Simulation summary

According to r²SCAN, Pd at the Mo(110)/β-Si3N4(0001) coincidence interface (most stable solute position, Γ = 1/1.05 atoms/nm², 15:2 interface supercell, twisted by 19.5°, Si3N4 lattice strained 3.6% and 1.5%) (remark: an idealized interface, with no sites tried inside the Si3N4) has a distance from the Pd solute to the nearest Si atom of 2.32 Å, a distance from the Pd solute to the nearest Mo atom of 2.62 Å, a distance from the Pd solute to the nearest N atom of 3.16 Å, a q_Bader of the Pd solute of -1.12 e and a Pd solute Voronoi volume of 15.8 Å3.